Calculated properties

Formula, Symmetry, System, Method, Remark, Result
the reaction Ru(CH2CHCH2)2(cod)* → Ru(CH2CHCH2)(CH2CCH2)(cod)* + H* on Ru(0001) precovered with 7.5 CO per nm², -, "1.59 nm² cell, cod: 1,5-cyclooctadiene", RPBE//rev-vdW-DF2, any barrier to entering the layer is left out, saddle-point energy with respect to the gaseous reactant 2.10 eV
rutile GeO2, -, "Ge-site Pd, charge -1, spin 1/2, about C2h symmetry, nucleus: Ge with 6 O at 1.80 to 1.92 Å, 3.47 Å from the atom with the most spin, mean of 4 alike", DD-PBE0 on HSE06 geometries, -, CQ(⁷³Ge) 36.6 MHz; atomic spin population (Voronoi partitioning) 0.003 electrons
amorphous Ga-Zn-O with Ga:Zn = 1:2, -, "Ga atom (bonded to 4 O at 1.84 to 1.91 Å), quenched, defect-free, sample ID 5", HSE06 on r2SCAN geometries, "such values missed their lab check; a learned potential made the glass; the sign means little, as η is near 1", ⁷¹Ga C_Q 15.8 MHz
gaseous Te(SiMe3)F, -, name: fluoro(trimethylsilyl)tellurium, binary-encounter-Bethe (BEB) theory on G0W0 levels//ωB97X-D3(BJ), not checked against measurements, total electron ionization cross section at 10 eV 0.554 Å²; total electron ionization cross section at 12 eV 1.53 Å²; total electron ionization cross section at 15 eV 3.50 Å²; total electron ionization cross section at 20 eV 7.92 Å²; total electron ionization cross section at 30 eV 13.9 Å²; total electron ionization cross section at 50 eV 18.4 Å²
SiH3CH3* → SiH2CH3* + H* over Si-terminated NbSi2(10-12) in the presence of 7.8 CH3O per nm², -, slab cell with a surface area of 1.53 nm², harmonic transition-state theory on rev-vdW-DF2, "this method missed its lab check on clean surfaces' barriers; the surface itself rearranges; an adsorbed state may be short-lived; the layer rearranges into a higher form than its reference, and a lower one may exist; the barrier may be far too high, as the top wasn't joined to the reactant; no saddle, as the path falls straight to the products", "log₁₀ of the forward rate constant kf (s⁻¹) at 200 °C -1.3; log₁₀ of the forward rate constant kf (s⁻¹) at 300 °C 0.7; log₁₀ of the forward rate constant kf (s⁻¹) at 400 °C 2.1; log10 kb (s⁻¹ per site, unit coverages) at 300 °C 7.3"
zinc-blende GaAs, F-43m, "Hf on Ga's site, neutral, 1 unpaired electron, 1e20 defects/cm³, 300 K, relaxation-time approximation", HSE06 (partly with r2SCAN force constants) + T-matrix and Boltzmann transport, "the same calculation in r2SCAN missed its lab check; leaves out scattering by the defect's spin or reorientation; from a small supercell, whose images affect the defect strongly; the force constants are rough", ν at 50% cumulative κL 1.9 THz; phonon mean free path ℓ at which the normalised accumulated κ is 50% 92 nm
SiF3N(CH3)2 adsorbed on Si-terminated ZrSi2(021) (axes c < a < b), -, -, RPBE//rev-vdW-DF2, the same calculation in rev-vdW-DF2 missed its lab check, "surface binding energy of the adsorbate, Eb (negative if bound) 0.21 eV; formation energy, gas references CH4, NH3, SiH4, HF and H2 -1.43 eV"
InP (F-43m) with Hg on 3.12% of the In sites (6.1×10²⁰ cm⁻³), -, "periodic array of neutral dopants, at the undoped r2SCAN+rVV10 lattice, no spin-orbit coupling", HSE06 on r2SCAN geometries, not checked against measurements, "ratio of doped to pristine band group velocity at the Fermi level, with supercell folding corrected for 1; spectral weight retained by the unfolded band at EF 87 %; Hg-projected weight of the band at EF 4.5 %; projection of the pristine host band onto the atom the dopant replaces, at the Fermi surface 0.8 %"
reaction Al(N(CH3)2)F2* → Al(N(CH3)2)F* + F* on Al-terminated D023-ZrAl3(110), -, -, harmonic transition-state theory on optB88-vdW//rev-vdW-DF2, the same calculation in rev-vdW-DF2 missed its lab check on barriers, "log₁₀ of the forward rate constant kf (s⁻¹) at 200 °C 8.1; log₁₀ of the forward rate constant kf (s⁻¹) at 300 °C 9.0; log₁₀ of the forward rate constant kf (s⁻¹) at 400 °C 9.7; log10 kb (s⁻¹ per site, unit coverages) at 300 °C 11.1; log10 of the fraction of gas-phase collisions with the surface that lead to reaction at 300 °C 0.0"
α-cristobalite SiO2(101) with 4.9 single silanols per nm², -, "gain peak (mostly the O-H stretch of weakly hydrogen-bonded OH bonded to Si) in the infrared difference spectrum (after less before, reacting groups only, field normal to the surface, 20 cm-1 line width) of the step O-SiMe3* + WF6 → O-WF5* + SiMe3F (earlier: SiMe3(NMe2) binds at O-H and loses NMe2 as HNMe2), 1.6 nm² cell", r2SCAN+rVV10, such values missed their lab check in r2SCAN+rVV10; the product may have lower forms, harmonic wavenumber 3755 cm^-1
shorted MIM structure with ruthenium-terminated RuAl(001) plates and a (001)-oriented P4mm BaTiO3 insulator, -, "monodomain ferroelectric of 17 cation planes with TiO2 terminations, CsCl-type RuAl epitaxially strained to it, atomically sharp interfaces", self-consistent HSE06 on r2SCAN+rVV10 geometries, "not checked against measurements; the electrode is strained by up to 5.9%; carriers spilled into the film in r2SCAN+rVV10, so barriers and fields reflect a pinned band edge, not the interface; a hybrid is unreliable in the metal", out-of-plane electric field in the film (negative when opposite to the polarization) -2.6 MV/cm
gaseous B(NMe2)2, -, name: bis(dimethylamido)boron, binary-encounter-Bethe (BEB) theory on Hartree-Fock orbitals with an ωB97M-V threshold, this method missed its lab check, total electron ionization (EI) cross-section maximum 17.3 Å²
"free-standing Hf0.5Zr0.5O2 slab (parent phase: monoclinic P21/c, orientation: (110), cation layers: 8)", -, "alternating Hf and Zr planes, 1 NH3 adsorbed per 38 Å² cell on each surface", r2SCAN+rVV10, not checked against measurements; sensitive to the arrangement of H, effective coordination number (ECoN) of cation layer 7 from the higher-vacuum-level surface 6.6; effective coordination number (ECoN) of cation layer 8 from the higher-vacuum-level surface 5.8
GeO2/Ge(001) stack, -, Ge atom (bonded to 4 O at 1.72 to 1.89 Å; 2.3 Å from the defect's centre; 2.2 Å into the amorphous GeO2 from the interface) at interstitial H (charge +1; 0.1 Å into the amorphous GeO2 from the interface) in a stack, r2SCAN ΔSCF on HSE06 geometries, atoms' shifts narrowly missed their lab check; one small model of the interface; a final state kept from drawing electrons into an empty level; includes this model's interface dipole, Ge 2p core-level shift relative to the mean binding energy inside defect-free Ge 3.01 eV
Ir adatom on Pt(111), -, -, r2SCAN+rVV10, this method missed its lab check on barriers; the program warned about an electronic state, "Ea (exchange mechanism, adatom with surface atom) 1.168 eV"
polar orthorhombic (Pca21) HfO2 with Ca on 3.12% of the cation sites and Ta on 6.25% of the cation sites, -, "fully relaxed at zero stress, one Hf29Ta2CaO64 special quasirandom structure, uniform switching path that exchanges the polar and spacer layers", DFT (PBEsol), not checked against measurements; another path to the same state is lower, polarisation switching barrier 80.3 meV per formula unit
cubic diamond (C), -, "complex of N on a lattice site and Ge on a lattice site, charge 0, spin 1/2, about Cs symmetry, nucleus: C with 4 C at 1.53 to 1.55 Å, 2.35 Å from the atom with the most spin", r2SCAN on HSE06 geometries, in a test radical the isotropic part was over 25% off the all-electron value, ¹³C Fermi contact term a 24.3 MHz; b(¹³C) (where A∥ = a + 2b) 1.97 MHz
monolayer MoS2, -, "etch step O3(g) → O (on 1 S) + O2 (near the surface, with no covalent bond to it) (O3 breaking its O-O bond), 1.40 nm² cell", transition-state theory on r2SCAN+rVV10, not checked against measurements; a spin crossing wasn't calculated, "base-10 logarithm of the forward rate per unoccupied site in s⁻¹, from the gas at 1 Torr, 25 °C -3.4; base-10 logarithm of the forward rate per unoccupied site in s⁻¹, from the gas at 1 Torr, 250 °C -0.6; base-10 logarithm of the forward rate per unoccupied site in s⁻¹, from the gas at 1 Torr, 600 °C 1.0; log10 of the first-order rate constant in s⁻¹ for reaction of the adsorbed reactant at 25 °C 3.2; log10 of the first-order rate constant in s⁻¹ for reaction of the adsorbed reactant at 250 °C 7.3; log10 of the first-order rate constant in s⁻¹ for reaction of the adsorbed reactant at 600 °C 9.5"
La_Al point defect close to the interface of amorphous Al2O3 on amorphous InGa3Zn2O8, -, "5-coordinated site (all O) in amorphous InGa3Zn2O8, 0.4 Å away from interface 1", HSE06 hybrid DFT, one site in one model; includes a wider rearrangement of the stack; involves a charge at which the stack's own anions bond to each other; not converged with the cell's size, Fermi level above the amorphous InGa3Zn2O8 VBM at which charge states +2 and 0 have equal formation energy 1.71 eV; (+2/0) charge transition level below the CBM of amorphous InGa3Zn2O8 1.15 eV; Fermi level above the amorphous Al2O3 VBM at which charge states +2 and 0 have equal formation energy 1.45 eV; (+2/0) charge transition level below the CBM of amorphous Al2O3 3.99 eV
reaction Al(hfac)I* → AlI* + hfac* on Al/Cu-terminated θ-CuAl2(101), -, hfac: hexafluoroacetylacetonate, rev-vdW-DF2, this method puts whole depositions too far uphill; the surface itself rearranges, ΔE_rxn (species adsorbed separately) 0.78 eV
rutile O2Sn, -, "Sn-site In, N↑ − N↓ equivalent to 2 μB at q = +1 and 1 μB at q = 0", HSE06 hybrid DFT, "from an extrapolated curve; such barriers missed their lab check, and real ones can be far lower", "classical activation energy for electron capture at charge +1, from the CC diagram 0.32 eV; Marcus barrier for electron capture in charge state +1 0.40 eV; ΔEb for hole capture, q = 0 (classical, from potential energy curves along the configuration coordinate) 0.17 eV; nonradiative hole capture barrier in the Marcus approximation, charge state 0 before capture 0.18 eV"
wurtzite BeO, P63mc, "diffusion of interstitial Ru, path: the lowest for long-range travel within one plane, charge +1", HSE06 hybrid DFT, not checked against measurements, diffusion barrier 1.26 eV
gaseous Sn(OtBu)3, -, name: tris(tert-butoxo)tin, G0W0@ωB97X-D3(BJ)//ωB97X-D3(BJ), not checked against measurements, "binding energy of the occupied level numbered 1 from the HOMO, degenerate sets counted once 8.2 eV; binding energy of the occupied level numbered 2 from the HOMO, degenerate sets counted once 9.7 eV; binding energy of the occupied level numbered 3 from the HOMO, degenerate sets counted once 10.0 eV; binding energy of the occupied level numbered 4 from the HOMO, degenerate sets counted once 10.4 eV; binding energy of the occupied level numbered 5 from the HOMO, degenerate sets counted once 10.5 eV; binding energy of the occupied level numbered 6 from the HOMO, degenerate sets counted once 10.8 eV"
the gas-phase silylation VOCl3 + SiH2Cl2 → VO(SiHCl2)Cl2 + HCl, -, -, transition-state theory with Eckart tunneling on CCSD(T)//ωB97X-D3(BJ), "not checked against measurements; its basis overbinds saddles with such heavy atoms, so the barrier is probably too low", base-10 logarithm of the limiting high-pressure rate constant k∞ in cm³ molecule⁻¹ s⁻¹ at 100 °C -36.6; base-10 logarithm of the limiting high-pressure rate constant k∞ in cm³ molecule⁻¹ s⁻¹ at 200 °C -31.9; base-10 logarithm of the limiting high-pressure rate constant k∞ in cm³ molecule⁻¹ s⁻¹ at 300 °C -28.8; base-10 logarithm of the limiting high-pressure rate constant k∞ in cm³ molecule⁻¹ s⁻¹ at 400 °C -26.6